A nearest-neighbor Sb_Si–Cl_i pair in silicon (Si) (spin magnetic moments of 0 and 1 μB in charge states +2 and +1, respectively) was studied in HISS (remark: one charge is never the lowest (negative U); the pair isn't bound at some charges; such barriers missed their lab check, and real ones can be far lower), where its classical barrier to hole trapping by the defect in charge state +1, from configuration-coordinate curves equals 0.22 eV.

HfCp2Me2 adsorbed on Mo(110), with half a layer of O in threefold hollows (2×1) (intact molecule, surface coverage 0.89 nm^-2) was studied in r2SCAN+rVV10 (remark: at best metastable, as a reacted form is lower in r2SCAN+rVV10), where its shortest bond from adsorbate C to surface Mo equals 2.33 angstrom, its largest change in Hf-C bond length on adsorption equals 0.150 angstrom and its largest change in C-H bond length on adsorption equals 0.014 angstrom.

Within RPBE on rescaled r2SCAN geometries, Al3Sc in Pm-3m (remark: not checked against measurements) is found to have an area-normalised bulk conductance in the ballistic limit ([011] direction, 300 K) of 0.562 ×10¹⁵ S/m².

Ru(0001) with adsorbed CH2CH2OH was studied in r2SCAN+rVV10//rev-vdW-DF2 (remark: the same calculation in rev-vdW-DF2 missed its lab check), where its ΔE_f (vs. CH4(g), H2O(g), H2(g)) equals 1.17 eV.

Within r2SCAN, a Zn atom (bonded to 4 O; 3.19 Å from the defect) at an O vacancy holding one H (charge -1; as H on metal; the missing O was bonded to 1 In, 1 Ga and 1 Zn; nearest metals Zn at 1.8 Å, In at 2.3 Å, Ga at 2.8 Å, Zn at 3.2 Å and Ga at 3.5 Å) in amorphous InGaZnO_x (In/Ga/Zn molar ratio 1/3/2) (remark: not checked against measurements; a learned potential made the glass; metals trap two of the electrons, and in HSE06 such forms are almost never as stable as charge +1; includes a lasting rearrangement of the glass; without the cell's charged background, about 0.2 eV higher per unit of positive charge; with the core hole its sign may differ) is found to have an initial-state contribution to the Zn 1s binding energy shift from the average over Zn atoms in the defect-free film of 0.35 eV and a ΔE_B(Zn 1s, initial state) with respect to the same site in the defect-free cell of 0.27 eV.

One CH4 molecule in amorphous SiO2 (at one cell's bottleneck, in a ring of 7 Si and 7 O atoms, centred 2.26 Å from the nearest atom of the undisturbed glass, closest contact H to O 2.13 Å, at the transition state) was studied in r2SCAN+rVV10 (remark: a learned potential made the glass), where its guest harm. vib. freq. (highest, glass fixed) equals 3360 cm⁻¹, its 2nd highest harmonic frequency from the guest-only partial Hessian equals 3190 cm⁻¹, its 3rd largest harmonic wavenumber of the guest species with the host immobilized equals 3180 cm⁻¹, its harmonic vibrational frequency of the guest's 4th highest mode with the glass atoms frozen equals 3070 cm⁻¹, its harmonic vibrational frequency of the guest's 5th highest mode with the glass atoms frozen equals 1580 cm⁻¹ and its harmonic vibrational frequency of the guest's 6th highest mode with the glass atoms frozen equals 1550 cm⁻¹.

Within r2SCAN, a 180° ferroelectric domain wall lying in the (10-10) plane of wurtzite AlN (zigzag inversion domain boundary of IDB* type, (0001) biaxial strain of -1%) (remark: not checked against measurements) is found to have a domain wall energy of 256 mJ/m², an energy barrier for domain-wall motion by one step, per unit area of 593.4 mJ/m² and a polarisation change across the domain wall of 278.8 μC/cm².

wurtzite GaN with Mg on 4.17% of the cation sites and Zr on 4.17% of the cation sites (stress-free, one quasi-random Ga44Mg2Zr2N48 cell, single domain) was studied in r2SCAN+rVV10 (remark: not checked against measurements), where its piezoelectric coefficient e33 equals 0.97 C/m², its piezoelectric coefficient e31 equals -0.46 C/m², its piezoelectric coefficient e15 equals -0.31 C/m² and its clamped-film piezoelectric coefficient e31,f equals -0.74 C/m².

gaseous SiMe3F⁺ (doublet, cation of: fluorotrimethylsilane) was studied in ωB97X-D3(BJ), where its maximum Hirshfeld spin on an individual methyl ligand equals 0.67 and its Hirshfeld spin on F equals 0.04.

one added water molecule (whole or as two hydroxyls) in amorphous In-Ga oxide (In:Ga = 2:1) (charge 0, as two hydroxyls, with O bonded to Ga at 1.88 Å, Ga at 1.98 Å, and O bonded to In at 2.14 Å, In at 2.20 Å) was studied in r2SCAN (remark: a learned potential made the glass), where its wavenumber of the highest harmonic normal mode of the defect in a frozen host equals 3283 cm⁻¹ and its average Bader effective charge of the O in question equals -1.28 e.

The reaction SiHCl3(g) → SiHCl2* + Cl* (dissociative adsorption; SiHCl2 goes to the Ge atom and Cl to the Si atom) at two bonded surface atoms (bare Si and bare Ge) on otherwise H-passivated Si(110) surface (1.25 nm² surface cell) was studied in r2SCAN+rVV10, where its new Si-Ge bond length in the product equals 2.40 angstrom and its new Cl-Si bond length in the product equals 2.09 angstrom.

Within ωB97X-D3(BJ), gaseous TaH2Cl2⁺ (singlet, cation of: dichlorodihydridotantalum) is found to have a Ta(center)–H(ligand) distance of 1.736 angstrom, a Ta(center)–Cl(ligand) distance of 2.185 angstrom, a ∠Cl–Ta–Cl of 115 deg, a Cl–Ta–H valence angle of 107 deg and a ∠H–Ta–H of 113 deg.